DFT results

| formula | symmetry | system | theory | remark | theoretical bandgap [eV] |
|---|---|---|---|---|---|
| Ge2Sn3C3 | Pm, monoclinic | +0.75% [100] uniaxial strain | TASK | - | 0.00 |
| Ti6IrBi | Pm-3 | at 6 GPa | HSEsol+SOC | - | 0.00 |
| PtF2 (platinum(II) fluoride) | P4_2/mnm, tetragonal | constrained to the NiF2 lattice | hybrid DFT (HSE06) | doubtful: a missing or small moment may come from starting with too little spin, or none | 0.00 |
| FePSe | P2_1/c, monoclinic | -1.5% [001] uniaxial strain | DFT-PBEsol | - | 0.27 |
| C18H8N4Te2 | C2/m, monoclinic | +2% (001) biaxial strain, out-of-plane dimension fixed | HISS | - | 0.00 |
| C6H15N3O7 | P2_1, monoclinic | - | HISS | - | 6.25 |
| cubic perovskite rubidium trichloromanganate | - | - | DFT-PBEsol | - | 2.37 |
| NbOBrI2 | C2/m, monoclinic | (010)-plane biaxial strain: -0.5% | HSE06+D3(BJ) | - | 1.42 |
| K4AuCuAsP | Cm, monoclinic | 2 GPa | HSE12 | - | 1.94 |
| C22H24S2 | P-1 | - | DFT (r2SCAN) | - | 2.95 |
| GeH4 (monogermane) | C2/c, monoclinic | - | GW (G0W0@HSE06) | - | 3.12 |
| NdRu2AsP | I4mm, tetragonal | constrained to the LaRu2AsP lattice | WC | - | 0.00 |
| IrCo6Ni5 | Cmmm, orthorhombic | - | hybrid DFT (HSE06) | - | 0.00 |
| CoNiB | Aem2, orthorhombic | (100)-plane biaxial strain: +0.75% | DFT-PBEsol | - | 0.00 |
| Mn5Ga2Pb | I-4m2, tetragonal | - | DFT (r2SCAN) | not the ground state | 0.00 |
| LaBiCu2O4 | P-3m1, trigonal | - | hybrid DFT (HSE06) | - | 2.25 |